Calculations on Hf2ZrTiN4 [Pmm2] with DFT-HSE06 yield a theoretical band gap of 0.00 eV.
Calculations on Sr2CAs2ClBr [Cm] (-0.5% uniaxial strain along [010]) with DFT-PBEsol yield a theoretical band gap of 1.05 eV.
Calculations on Ti4CuInC2 [P-6m2] with DFT-r2SCAN yield a theoretical band gap of 0.00 eV.
With HISS, we obtain for K2CaCdSb2 [P-4m2] a theoretical band gap of 1.50 eV.
With DFT-HSE06, we obtain for Ba2CdWO6 [I4/m] (at 2 GPa) a theoretical band gap of 4.70 eV.
With DFT-HSE06, we obtain for Ba2BeN2 [I4/mmm] (+0.75% uniaxial strain along [100]) a theoretical band gap of 1.58 eV.
Calculations on ordered ZnSe0.125Te0.875 [P-4m2] with HSE12 yield a theoretical band gap of 2.43 eV.
Measurements on unstrained CuGaSe2 (chalcopyrite, I-42d) find a band gap of 1.67 eV. Calculations on chalcopyrite copper gallium diselenide [I-42d] (+1.6% uniaxial strain along [100]) with DFT-PBEsol (remark: doubtful: the gap is so narrow that the bands may be crossed or inverted) yield a theoretical band gap of 0.09 eV.
With DFT-HSE06, we obtain for CeSnO4 [P4/mmm] a theoretical band gap of 2.07 eV.
With DFT-HSE06, we obtain for LaNiBi [F-43m] (+1.2% shear strain between [001] and [110]) a theoretical band gap of 0.53 eV.
Calculations on ordered Ge0.625Si0.375 [Amm2] with CAM-B3LYP yield a theoretical band gap of 3.32 eV.
With TASK, we obtain for Ga3B2As5 [I-4m2] (on the lattice of Al3B2As5) a theoretical band gap of 0.85 eV.
With DFT-PBEsol, we obtain for HfPt2 [Cmcm] (on the lattice of TaPt2) a theoretical band gap of 0.00 eV.
Calculations on carbon subsulfide [Cmce] (at 2 GPa) with r2SCAN+D3(BJ) yield a theoretical band gap of 1.50 eV.
With DFT-r2SCAN, we obtain for K5AuO2Te [P4/mmm] a theoretical band gap of 1.56 eV.
Calculations on GaO [Imm2] (+1% uniaxial strain along [010]) with DFT-HSE06 yield a theoretical band gap of 2.80 eV.
Calculations on Ca6InGaO2 [Fm-3m] with r2SCAN+D3(BJ) yield a theoretical band gap of 0.00 eV.
Calculations on Ta4CN3 [P2/m] with DFT-HSE06 yield a theoretical band gap of 0.00 eV.
With DD-RSH-CAM, we obtain for Mg2CdZnTe4 [Cm] (-0.75% uniaxial strain along [010]) a theoretical band gap of 2.73 eV.
With DFT-HSE06, we obtain for Li2ZnSi [F-43m] a theoretical band gap of 0.57 eV.
With TPSS, we obtain for La2Mn2O3Te2 [I4/mmm] (-0.8% biaxial strain in the (100) plane) a theoretical band gap of 0.51 eV.
With PBEsol+DMFT, we obtain for Ta2RuAl3 [R-3m] a theoretical band gap of 0.00 eV.
With WC, we obtain for NaLuTe2 [R-3m] a theoretical band gap of 1.17 eV.
Calculations on Rh3Zn [Pm-3m] with DFT-HSE06 yield a theoretical band gap of 0.00 eV.
With LDA (VWN), we obtain for Ra2LaSbO6 [R-3] a theoretical band gap of 3.82 eV.
Measurements on GaN (F-43m) find a band gap of 3.23 eV (zincblende, direct, modulated photoreflectance). Calculations on zinc-blende GaN [F-43m] with PBEsol+D3(BJ) yield a theoretical band gap of 1.72 eV.
Calculations on ordered Zr1.5Ti1.5Te2 [Amm2] with HSE06+D3(BJ) yield a theoretical band gap of 0.00 eV.
Calculations on PdAuZn [Cm] (-2.25% biaxial strain in the (001) plane, other dimensions held) with DFT-HSE06 yield a theoretical band gap of 0.00 eV.
Calculations on BeHg2Zn2Se5 [I-4m2] with DFT-r2SCAN yield a theoretical band gap of 0.84 eV.
Calculations on TaCo3 [I4/mmm] with BEEF-vdW yield a theoretical band gap of 0.00 eV.
Calculations on NaCaLaBr6 [P3] with DFT-HSE06 yield a theoretical band gap of 5.02 eV.
Calculations on cadmium selenate [Pmn21] with DFT (LDA) yield a theoretical band gap of 2.12 eV.